DFT results

| formula | symmetry | functional | spectral reflectance R(λ) at 450 nm [%] | spectral reflectance R(λ) at 550 nm [%] | spectral reflectance R(λ) at 633 nm [%] | spectral reflectance R(λ) at 650 nm [%] |
|---|---|---|---|---|---|---|
| Sc₂Rh₃Au₃ | #47 | r2SCAN meta-GGA | 61 | 62 | 60 | 59 |
| Zn₂AlTe₄ | #111 | r²SCAN+rVV10 | 23 | 17 | 12 | 11 |
| Pt₃RhSe₈ | #166 | r²SCAN+rVV10 | 47 | 45 | 42 | 42 |
| CaCu4Al2 | I4/mmm | r2SCAN meta-GGA | 57 | 51 | 66 | 67 |
| MgZrZnIn | #47 | r2SCAN meta-GGA | 45 | 50 | 49 | 48 |
| ZrMoN | #129 | r2SCAN meta-GGA | 48 | 41 | 43 | 45 |
| Sc₅Pd₂Bi | #140 | r2SCAN meta-GGA | 40 | 39 | 48 | 49 |
| LaFeAl₉ | #194 | r2SCAN meta-GGA | 65 | 67 | 65 | 65 |
| PaIrAl₅ | #123 | r2SCAN meta-GGA | 53 | 53 | 58 | 57 |
| Sc₂RuCu | #123 | r2SCAN meta-GGA | 46 | 47 | 49 | 50 |
| ZrVRh6 | P4/mmm | r2SCAN meta-GGA | 63 | 68 | 72 | 72 |
| Mg₄NiCu₃ | #123 | r2SCAN meta-GGA | 75 | 75 | 69 | 68 |